DFT results

With rev-vdW-DF2, we obtain for atomic Cl coadsorbed with a pre-existing Al(CH₃) adlayer (5.7 nm⁻²) on Al-terminated Al₃Ti(110) (1.4 nm² cell) (remark: an adsorbed state may be short-lived; the layer has a lower arrangement that the search missed; the search may have missed a lower arrangement of the layer) a smallest bond length between Cl of the adsorbate and Al of the surface of 2.38 Å.